Crystal, Space group, Functional, Result
BeZn₃S₂Se₂, #6, GGA-PBEsol, calculated band gap 1.81 eV
Sr₅CaMg₂Ag₄, #139, rev-vdW-DF2, density of states within about 0.4 eV of the Fermi level 0.740 states/eV per atom